We ran HSE06 on r²SCAN geometries on an H atom (neighbours Ga at 1.60 Å (which has 4 O); nearest O at 2.39 and 2.43 Å) at interstitial H (charge -1; as H on metal; nearest metals Ga at 1.6 Å, Ga at 2.6 Å, In at 2.7 Å, Zn at 2.9 Å and Ga at 3.0 Å) in am-InGaZnO4 (remark: such values missed their lab check, which had only other elements; a learned potential made the glass; usually not the lowest form at this charge) and found that its nuclear quadrupole coupling constant C_Q of ²H is 0.067 MHz and its quadrupolar asymmetry parameter ηQ is 0.09.

When an H atom (of a hydroxyl; nearest O at 1.013 and 1.58 Å; its O has In at 2.08 Å (which has 5 O), In at 2.10 Å (6 O)) at interstitial H (charge -1; as a hydroxyl; nearest metals In at 2.6 Å, In at 2.7 Å, In at 2.8 Å, In at 2.8 Å and Zn at 3.1 Å) in amorphous In-Ga-Zn-O (In:Ga:Zn = 4:2:3) is calculated with HSE06 on r²SCAN geometries (remark: such values missed their lab check, which had only other elements; a learned potential made the glass; it may ionize in a larger cell; metals trap two of the electrons, and in HSE06 such forms are almost never as stable as charge +1; includes a lasting rearrangement of the glass), the nuclear quadrupole coupling constant C_Q of ²H is 0.163 MHz and the quadrupolar asymmetry parameter ηQ is 0.14.

We ran LAK on r²SCAN geometries on an H atom (of a hydroxyl; nearest O at 0.976 and 2.28 Å; its O has Ga at 1.96 Å (which has 4 O), Ga at 2.20 Å (5 O), In at 2.37 Å (5 O)) at interstitial H (charge -1; as a hydroxyl; nearest metals Ga at 2.5 Å, Ga at 2.6 Å, In at 2.8 Å, Ga at 3.1 Å and Ga at 3.1 Å) in amorphous In-Ga-Zn-O (In:Ga:Zn = 2:1:1) (remark: such values missed their lab check, which had only other elements; a learned potential made the glass; it may ionize in a larger cell; metals trap two of the electrons, and in HSE06 such forms are almost never as stable as charge +1; includes a lasting rearrangement of the glass) and found that its nuclear quadrupole coupling constant C_Q of ²H is 0.270 MHz and its quadrupolar asymmetry parameter ηQ is 0.01.

We ran r2SCAN on an H atom (neighbours Ga at 1.54 Å (which has 3 O); nearest O at 2.35 and 2.64 Å; H at 2.21 Å) at an O vacancy holding two H (charge 0; as two H on metals; the missing O was bonded to 1 In and 2 Ga; nearest metals Ga at 1.9 Å, Ga at 2.0 Å, In at 2.2 Å, In at 3.5 Å and Ga at 3.7 Å) in a-In-Ga-O (cation ratio In:Ga = 1:1) (remark: such values missed their lab check, which had only other elements; a learned potential made the glass) and found that its nuclear quadrupole coupling constant C_Q of ²H is 0.086 MHz and its quadrupolar asymmetry parameter ηQ is 0.14.

When an H atom (neighbours In at 1.95 Å (which has 5 O), In at 1.96 Å (5 O); nearest O at 2.60 and 2.77 Å) at an O vacancy holding one H (charge +1; as H on metal; the missing O was bonded to 3 In and 1 Ga; nearest metals In at 2.2 Å, In at 2.3 Å, Zn at 2.8 Å, In at 2.8 Å and Ga at 3.3 Å) in amorphous In-Ga-Zn-O (In:Ga:Zn = 4:1:1) is calculated with HSE06 on r²SCAN geometries (remark: such values missed their lab check, which had only other elements; a learned potential made the glass), the nuclear quadrupole coupling constant C_Q of ²H is 0.034 MHz and the quadrupolar asymmetry parameter ηQ is 0.79.

When an H atom (neighbours Zn at 1.67 Å (which has 4 O), In at 1.81 Å (5 O); nearest O at 2.48 and 2.73 Å) at an O vacancy holding one H (charge -1; as H on metal; the missing O was bonded to 2 In, 1 Ga and 1 Zn; nearest metals Ga at 1.9 Å, Zn at 1.9 Å, In at 2.1 Å, In at 2.3 Å and In at 3.7 Å) in amorphous In-Ga-Zn oxide (In:Ga:Zn = 3:1:2) is calculated with HSE06 on r²SCAN geometries (remark: such values missed their lab check, which had only other elements; a learned potential made the glass; metals trap two of the electrons, and in HSE06 such forms are almost never as stable as charge +1), the nuclear quadrupole coupling constant C_Q of ²H is 0.086 MHz and the quadrupolar asymmetry parameter ηQ is 0.15.